Simulation summary

Task: estimate the constrained RPA (on r²SCAN's bands without spin) result for Tl3CrO4 [P21] (bands: r2scan).
Answer: repulsion U in the frontier d bands by constrained RPA 2.6 eV, Hund's coupling J in the frontier d bands by constrained RPA 0.33 eV, ratio U/W of the frontier d bands by constrained RPA 5.98 and ratio of the cost of moving an electron between two ions to its orbitals' spread by hopping 3.96

Q: What does constrained RPA (on PBEsol's bands without spin) give for cubic CsVCl3 (cesium vanadium chloride) [Pm-3m]?
A: The repulsion U in the frontier d bands by constrained RPA is 4.3 eV, the Hund's coupling J in the frontier d bands by constrained RPA is 0.42 eV, the ratio U/W of the frontier d bands by constrained RPA is 1.44 and the ratio of the cost of moving an electron between two ions to its orbitals' spread by hopping is 2.38.

Task: estimate the constrained RPA (on PBEsol's bands without spin) result for monoclinic CuSe2O5 [C2/c].
Answer: repulsion U in the frontier d bands by constrained RPA 3.2 eV, ratio U/W of the frontier d bands by constrained RPA 2.46 and ratio of the cost of moving an electron between two ions to its orbitals' spread by hopping 2.46

Q: What does constrained RPA (on PBEsol's bands without spin) give for orthorhombic RbFeF3 (rubidium iron fluoride) [Cmmm]?
A: The repulsion U in the frontier d bands by constrained RPA is 7.1 eV, the Hund's coupling J in the frontier d bands by constrained RPA is 0.61 eV, the ratio U/W of the frontier d bands by constrained RPA is 3.19 and the ratio of the cost of moving an electron between two ions to its orbitals' spread by hopping is 6.23.

Task: estimate the constrained RPA (on r²SCAN's bands without spin) result for rhombohedral LiRuO3 (lithium ruthenium oxide) [R3c] (bands: r2scan).
Answer: repulsion U in the frontier d bands by constrained RPA 2.0 eV, Hund's coupling J in the frontier d bands by constrained RPA 0.23 eV, ratio U/W of the frontier d bands by constrained RPA 0.75 and ratio of the cost of moving an electron between two ions to its orbitals' spread by hopping 0.90

Task: estimate the constrained RPA (on r²SCAN's bands without spin) result for rhombohedral MnScAlO4 (manganese scandium aluminum oxide) [R3m] (bands: r2scan).
Answer: repulsion U in the frontier d bands by constrained RPA 5.1 eV, Hund's coupling J in the frontier d bands by constrained RPA 0.49 eV, ratio U/W of the frontier d bands by constrained RPA 2.18 and ratio of the cost of moving an electron between two ions to its orbitals' spread by hopping 4.77

Q: What does constrained RPA (on PBEsol's bands without spin) give for tetragonal BeMnCl4 (beryllium manganese chloride) [I-4]?
A: The repulsion U in the frontier d bands by constrained RPA is 4.7 eV, the Hund's coupling J in the frontier d bands by constrained RPA is 0.47 eV, the ratio U/W of the frontier d bands by constrained RPA is 7.80 and the ratio of the cost of moving an electron between two ions to its orbitals' spread by hopping is 22.93.

Task: estimate the constrained RPA (on PBEsol's bands without spin) result for rhombohedral Sr4MnO5 (strontium manganese oxide) [R-3m] (bands: pbesol).
Answer: repulsion U in the frontier d bands by constrained RPA 4.1 eV, Hund's coupling J in the frontier d bands by constrained RPA 0.50 eV, ratio U/W of the frontier d bands by constrained RPA 1.72 and ratio of the cost of moving an electron between two ions to its orbitals' spread by hopping 3.65

Task: estimate the constrained RPA (on PBEsol's bands without spin) result for orthorhombic MoNBr2 [Ama2].
Answer: repulsion U in the frontier d bands by constrained RPA 2.3 eV, Hund's coupling J in the frontier d bands by constrained RPA 0.22 eV, ratio U/W of the frontier d bands by constrained RPA 0.45 and ratio of the cost of moving an electron between two ions to its orbitals' spread by hopping 4.48

Task: estimate the constrained RPA (on r²SCAN's bands without spin) result for orthorhombic NaCuF3 (sodium copper fluoride) [Pnma] (bands: r2scan).
Answer: repulsion U in the frontier d bands by constrained RPA 6.3 eV, Hund's coupling J in the frontier d bands by constrained RPA 0.64 eV, ratio U/W of the frontier d bands by constrained RPA 3.85 and ratio of the cost of moving an electron between two ions to its orbitals' spread by hopping 3.85

Task: estimate the constrained RPA (on PBEsol's bands without spin) result for rhombohedral ThTiI6 (thorium titanium iodide) [R3].
Answer: repulsion U in the frontier d bands by constrained RPA 1.9 eV, Hund's coupling J in the frontier d bands by constrained RPA 0.22 eV, ratio U/W of the frontier d bands by constrained RPA 6.06 and ratio of the cost of moving an electron between two ions to its orbitals' spread by hopping 4.15

Task: estimate the constrained RPA (on PBEsol's bands without spin) result for hexagonal RbVCl3 (rubidium vanadium chloride) [P63/mmc].
Answer: repulsion U in the frontier d bands by constrained RPA 4.4 eV, Hund's coupling J in the frontier d bands by constrained RPA 0.40 eV, ratio U/W of the frontier d bands by constrained RPA 1.37 and ratio of the cost of moving an electron between two ions to its orbitals' spread by hopping 5.10

Task: estimate the constrained RPA (on PBEsol's bands without spin) result for CuF2 [Pna21].
Answer: repulsion U in the frontier d bands by constrained RPA 8.1 eV, Hund's coupling J in the frontier d bands by constrained RPA 0.65 eV, ratio U/W of the frontier d bands by constrained RPA 3.12 and ratio of the cost of moving an electron between two ions to its orbitals' spread by hopping 4.06

Q: What does constrained RPA (on r²SCAN's bands without spin) give for monoclinic Pb3Cr2O8 (lead chromium oxide) [C2/c] (bands: r2scan)?
A: The repulsion U in the frontier d bands by constrained RPA is 2.8 eV, the Hund's coupling J in the frontier d bands by constrained RPA is 0.35 eV, the ratio U/W of the frontier d bands by constrained RPA is 3.37 and the ratio of the cost of moving an electron between two ions to its orbitals' spread by hopping is 2.84.

Q: What does constrained RPA (on r²SCAN's bands without spin) give for tetragonal RbRu2O5F [I41md] (bands: r2scan)?
A: The repulsion U in the frontier d bands by constrained RPA is 2.4 eV, the Hund's coupling J in the frontier d bands by constrained RPA is 0.22 eV, the ratio U/W of the frontier d bands by constrained RPA is 0.82 and the ratio of the cost of moving an electron between two ions to its orbitals' spread by hopping is 0.96.

Task: estimate the constrained RPA (on r²SCAN's bands without spin) result for tetragonal VO2 (vanadium oxide) [P4/nmm] (bands: r2scan).
Answer: repulsion U in the frontier d bands by constrained RPA 3.5 eV, ratio U/W of the frontier d bands by constrained RPA 1.64 and ratio of the cost of moving an electron between two ions to its orbitals' spread by hopping 1.76

Q: What does constrained RPA (on PBEsol's bands without spin) give for tetragonal NiBr2 (nickel bromide) [I41/amd]?
A: The repulsion U in the frontier d bands by constrained RPA is 3.8 eV, the Hund's coupling J in the frontier d bands by constrained RPA is 0.45 eV, the ratio U/W of the frontier d bands by constrained RPA is 1.67 and the ratio of the cost of moving an electron between two ions to its orbitals' spread by hopping is 1.95.

Task: estimate the constrained RPA (on r²SCAN's bands without spin) result for spinel ZnFe2O4 [Fd-3m] (bands: r2scan).
Answer: repulsion U in the frontier d bands by constrained RPA 4.3 eV, Hund's coupling J in the frontier d bands by constrained RPA 0.51 eV, ratio U/W of the frontier d bands by constrained RPA 1.12 and ratio of the cost of moving an electron between two ions to its orbitals' spread by hopping 2.66

Q: What does constrained RPA (on PBEsol's bands without spin) give for calcite-type VBO3 [R-3c]?
A: The repulsion U in the frontier d bands by constrained RPA is 3.7 eV, the Hund's coupling J in the frontier d bands by constrained RPA is 0.46 eV, the ratio U/W of the frontier d bands by constrained RPA is 3.05 and the ratio of the cost of moving an electron between two ions to its orbitals' spread by hopping is 2.32.